We ran r2SCAN+rVV10 on the (0001) AlGeTe3 surface (space group P-31m) (top layer 3 Te, then Ge, from the bulk band edges) and found that its E_vac − E_CBM is 4.17 eV.
We ran r2SCAN with HSE06 band edges on V on Cu's site in Y3CuO6 (space group P-1) (remark: further charges may be stable) and found that its number of unpaired electrons (q = +2) is 0.00 and its number of unpaired electrons (q = +1) is 1.
When the (101) tetragonal magnesium dihydride surface (top layer H, then Mg, from the bulk band edges) is calculated with DFT-HSE06, the ionization energy is 6.81 eV.
We ran DFT-r2SCAN on the (10-11) surface of SrAg2S2 (space group P-3m1) (ending in Ag over S) and found that its calculated electronic band gap of the surface is 1.12 eV.
When the (100) Y3RbF10 surface (space group Fm-3m) (top layer Y, then half a layer of Rb and 4 F, from the bulk band edges) is calculated with DFT-r2SCAN, the ionization energy is 7.86 eV.
When the V_K defect in tetrapotassium decachloro-μ-oxodiruthenate (space group I4/mmm) (multiplicity 4, Wyckoff letter c, fractional position 0, 0.5, 0) is calculated with r2SCAN+rVV10 with HSE06 band edges, the number of unpaired electrons (q = 0) is 1 and the number of unpaired electrons (q = -1) is 0.00.
We ran PBE0 on the N_O defect in hexagonal lanthanum sesquioxide (remark: the host may rearrange around N_O(+2)) and found that its E(+2/0) - E_VBM is 2.30 eV.
We ran r2SCAN+rVV10 with HSE06 band edges on the Ag_In defect in GaInAg2Se4 (space group I-4) (remark: further charges may be stable) and found that its number of unpaired electrons (q = 0) is 2, its number of unpaired electrons (q = -1) is 1 and its number of unpaired electrons (q = -2) is 0.00.
We ran r2SCAN+U on the (10-1) surface of BaMoF6 (space group P-1) (ending in F over F, F and BaMo) and found that its change in distance of the outermost F atoms from the slab midplane on relaxation is -0.01 Å.
When a nearest-neighbor Zn_Ga–S_As pair in ZB gallium monoarsenide is calculated with DFT-HSE06, the total magnetic moment in charge state 0 is 0 μB.
When the (011) orthorhombic indium orthovanadate surface (top layer 2 O, then 2 O and V, from the bulk band edges) is calculated with DFT-r2SCAN, the ionization energy is 8.38 eV.
We ran DFT-r2SCAN on a small electron polaron in bismuth tetratitanate (space group C2/c) and found that its trapping energy E_trap is 0.02 eV, its energy level below the conduction band minimum is 0.62 eV and its structural distortion energy ΔE_dist is 0.60 eV.
When Li on Zn's site in MgZnO2 (space group Pmc21) is calculated with r2SCAN with HSE06 band edges (remark: further charges may be stable), the zero-phonon transition energy for electron capture by the q = 0 defect is 2.65 eV, the E_rel (e⁻ capture at q = 0) is 0.88 eV, the avg. phonon energy (e⁻ capture at q = 0) is 55 meV, the lower bound on the Huang–Rhys factor S for electron capture in charge state 0 is 16.0, the classical NMP barrier (e⁻ capture, initial charge state 0) is 0.90 eV and the PL band maximum ħω_max for radiative capture of a CBM electron in charge state 0 is 1.77 eV.
When the F_O defect in forsterite (dimagnesium silicate) (space group Pnma) (defect on 8d at 0.16, 0.53, 0.28, under the growth conditions where it forms most easily) is calculated with r2SCAN with HSE06 band edges, the defect formation energy at mid-gap is 0.51 eV.
When the (210) surface of V4MoSb4 (space group I4/m) (ending in VSb (out of V4MoSb2) over Sb, V3MoSb (out of V4MoSb2) and Sb) is calculated with DFT-r2SCAN, the WF is 4.53 eV.
When the (10-10) Pd2MgLaGe2 surface (space group P-3m1) (top layer PdGe, then PdGe) is calculated with DFT-r2SCAN, the WF is 4.52 eV.
When the (11-20) magnesium selenide surface (space group R3m) (top layer MgSe, then MgSe) is calculated with r2SCAN+rVV10, the isotropic part of the surface stress tensor (positive for tension) is 0.2 N/m.
When GaNiZr (space group P-62m) is calculated with DFT-r2SCAN, the V/N is 15.5 Å^3/atom.
When the V_Sn defect in SnZnAg2Te4 (space group I-4) is calculated with r2SCAN+rVV10 with HSE06 band edges (remark: further charges may be stable), the E(-2/-3) - E_VBM is 0.83 eV and the E_CBM - E(-2/-3) is 0.05 eV.
We ran DFT-r2SCAN on the (110) RuTiGe surface (space group Ima2) (top layer half a layer of Ru, then Ti) and found that its WF is 4.06 eV.
We ran DFT-r2SCAN on the (001) MnPr2BaS5 surface (space group I4/mcm) (top layer half a layer of S, then BaMn and, on the other side, top layer half a layer of S, then Pr2S) and found that its average surface energy is 0.79 J m⁻² and its azimuthally averaged mean surface stress (tensile > 0) is -0.1 N/m.
We ran DFT-HSE06 on the (100) potassium bromoplatinite surface (space group P4/mmm) (top layer half a layer of K, then 2 Br, from the bulk band edges) and found that its ionization energy is 5.21 eV.
We ran r2SCAN+rVV10 with HSE06 band edges on the O_i defect in anti-K2NiF4-type Ca4Sb2O (in the growth environment that most promotes this defect) (remark: further charges may be stable) and found that its defect formation energy at mid-gap is 1.84 eV.
We ran DFT-r2SCAN on the (201) CuAg2F4 surface (space group Cmmm) (top layer F, then Ag2CuF2) and found that its calculated electronic band gap of the surface is 0.97 eV.